Calculated properties

formula & symmetry & system & functional & result \\
\hline
GaN & P63mc & wurtzite structure, in tension along [2-1-10], other stresses relaxed & r2SCAN & volume change at 15% tensile strain 6.1 %; volume change at 17.5% tensile strain 6.8 %; volume change at 20% tensile strain 7.4 %; volume change at 22.5% tensile strain 7.7 %; volume change at 25% tensile strain 7.6 %; volume change at 26.4% tensile strain 7.0 % \\
WC & P-6m2, #187 & WC-type, uniaxial tension along [10-10], other stress components relaxed & r2SCAN & volume change at 15% tensile strain 10.0 %; volume change at 17.5% tensile strain 12.0 %; volume change at 20% tensile strain 14.0 %; volume change at 22.5% tensile strain 16.1 %; volume change at 25% tensile strain 18.3 %; volume change at 27.5% tensile strain 20.7 % \\
HfO2 & P2_1/c, #14 & baddeleyite-type, a < b < c setting, β = 100°, [010] compression with zero transverse and shear stresses & r2SCAN & ΔV/V0 at a compressive strain of 0.8% -0.1 %; ΔV/V0 at a compressive strain of 2% -0.2 %; ΔV/V0 at a compressive strain of 4% -0.9 %; ΔV/V0 at a compressive strain of 6% -1.8 %; ΔV/V0 at a compressive strain of 8% -2.8 %; ΔV/V0 at a compressive strain of 9% -3.1 % \\
W & Im-3m, #229 & under uniaxial strain perpendicular to (111), in-plane lattice parameters fixed & r2SCAN & volume change at 36% tensile strain 36.0 %; volume change at 39% tensile strain 39.0 % \\